compound & theory & result \\
\hline
Cmcm Hf3AlN(001) on P63mc GaN(0001)B, fit 4 & r²SCAN+rVV10 & shortest nearest-neighbor distance across the interface 2.09 Å; interface dipole barrier -1.43 eV \\
IrO$_{2}$(100) (P4$_{2}$/mnm)/AlSb(110) (F$\bar{4}$3m) & r²SCAN+rVV10 & shortest nearest-neighbor distance across the interface 1.80 Å; interface dipole barrier 1.32 eV \\
TaN(100) (Fm$\bar{3}$m)/LiO(10$\bar{1}$2) (P6$_{3}$/mmc) & r²SCAN+rVV10 & shortest nearest-neighbor distance across the interface 1.78 Å; interface dipole barrier -1.50 eV \\
IrO$_{2}$(101) (P4$_{2}$/mnm)/AlInN$_{2}$(110) (Pmc2$_{1}$) [wurtzite (10-10)] & r²SCAN+rVV10 & shortest nearest-neighbor distance across the interface 1.82 Å; interface dipole barrier 0.392 eV \\
AuSn(10$\bar{1}$0) (P6$_{3}$/mmc)/NaBr(100) (Fm$\bar{3}$m), lattice match 2 & r²SCAN+rVV10 & shortest nearest-neighbor distance across the interface 3.14 Å; interface dipole barrier 0.644 eV \\
P3121 GaAsO4(01-12) on P3121 GeO2(10-11) & r²SCAN+rVV10 & shortest nearest-neighbor distance across the interface 1.78 Å \\
CaAg(010) (Cmcm)/Cs$_{2}$O(0001) (R$\bar{3}$m) & r²SCAN+rVV10 & shortest nearest-neighbor distance across the interface 3.96 Å; interface dipole barrier 1.09 eV \\
P42/mnm MoO2(101) on P-3m1 CaI2(0001) & r²SCAN+rVV10 & shortest nearest-neighbor distance across the interface 3.07 Å; interface dipole barrier 0.597 eV \\
CdS(100) (F$\bar{4}$3m)/CoAl$_{2}$O$_{4}$(100) (Fd$\bar{3}$m), lattice match 2 & r²SCAN+rVV10 & shortest nearest-neighbor distance across the interface 2.24 Å; interface dipole barrier 1.09 eV \\
YGe(010) (Cmcm)/KZnF$_{3}$(110) (Pm$\bar{3}$m) & r²SCAN+rVV10 & shortest nearest-neighbor distance across the interface 2.15 Å; interface dipole barrier -1.86 eV \\
Fm-3m Cu(100) on I41/a BaWO4(001) & r²SCAN+rVV10 & shortest nearest-neighbor distance across the interface 2.10 Å; interface dipole barrier 1.21 eV \\
Fm-3m CaF2(111) on Fd-3m Si(111), fit 3 & r²SCAN+rVV10 & shortest nearest-neighbor distance across the interface 1.75 Å \\